According to rVV10, the v(Hf)^{0} defect in Ti3HfCN3 (P4/mmm) (32-atom supercell, elemental reference states) (remark: doubtful: it includes the strain energy of another functional's geometry) has a defect formation energy of 4.40 eV.
According to vdW-DF, the v(Mn)^{0} defect in cesium manganese phosphide CsMn2P2 (I4/mmm) (25-atom supercell, elemental reference states) (remark: doubtful: it includes the strain energy of another functional's geometry) has a defect formation energy of 1.29 eV.